DFT results

DD-PBE0 gives the F_O defect in a-In-Ga-Zn-O with a cation ratio of In:Ga:Zn = 5:1:6 (at an O site originally bonded to Zn at 1.90 Å, Zn at 1.93 Å, In at 2.09 Å, Fermi level at the conduction band minimum, against ½F2 and ½O2) (remark: a learned potential made the glass; not checked against measurements; one site in one model; includes a lasting rearrangement of the glass) a ΔEf (charge +1) of -1.18 eV.
r2SCAN-D4//ωB97X-D3(BJ) gives the ScH2⁻ + H dissociation channel of electron attachment to an isolated ScH3 molecule (remark: not checked against measurements) a thermodynamic energy threshold E_thr at 0 K of 2.08 eV.
LC-ωPBE-D3(BJ)/SMD//B3LYP-D4 with no outer waters predicts that the aqueous conversion of [Fe(C3H5NO2S)(H2O)3]⁺ (octahedral, sextet, ligand bound by 1 amine N, 1 carboxyl O and 1 thiol S) to [Fe(C3H5NO2S)(H2O)4]⁺ (octahedral, sextet, ligand bound by 1 amine N and 1 thiol S) (balanced by liquid water; ligand, in any protonation state: L-cysteinate) (remark: not checked against measurements; a ligand is largely a radical, so the oxidation state is only formal) has a standard Gibbs energy change at 25 °C of 26.3 kJ/mol.
r2SCAN with a full core hole gives an O atom (neighbours Zn at 1.94 Å (which has 4 O), Zn at 1.96 Å (4 O), In at 2.00 Å (4 O); 3.72 Å from the defect) at an O vacancy (charge 0; the missing O was bonded to 1 In, 1 Ga and 1 Zn; nearest metals Zn at 1.7 Å, In at 1.7 Å, Ga at 2.8 Å, In at 3.1 Å and Ga at 3.3 Å) in InGaZnO4 in a low-density amorphous state at 5.24 g/cm³ (1 eV broadening, energy scale calibrated to ZnO's measured peak) (remark: such values missed their lab check; a learned potential made the glass) an O K-edge absorption onset at a cross section of 0.25 Mb of 530.51 eV, a spectral centroid Ec of the oxygen K-edge absorption in the range 528 to 548 eV of 538.41 eV, a position of the 1st of 2 absorption peaks at the O K edge of 536.5 eV and an O K-edge NEXAFS peak energy (2nd peak out of 2) of 544.8 eV.